formula; case; functional; remark; quadrupole coupling C_Q of ¹⁷O [MHz]
amorphous form of InGaZnO4; "O atom (bonded to 3 In and 1 Ga; 3.38 Å from the defect) at an O vacancy holding one H (charge -1; as H on metal; the missing O was bonded to 2 Ga and 1 Zn; nearest metals In at 2.0 Å, In at 2.1 Å, In at 2.4 Å, Ga at 2.8 Å and Ga at 3.5 Å)"; LAK on r2SCAN geometries; "such values missed their lab check; a learned potential made the glass; it may ionize in a larger cell; metals trap two of the electrons, and in HSE06 such forms are almost never as stable as charge +1"; -2.31